DFT results

Boltzmann equation in the hybrid HSE06 predicts that ZnMn2WN4 (I-4) (temperature: 300) has an average fractional linewidth Γ/ω at T = 300 K from the HSE06 phonon BTE of 0.77 % and a coherence (tunnelling) conductivity normalised to total κL at 300 K (HSE06 + BTE) of 0.29 %.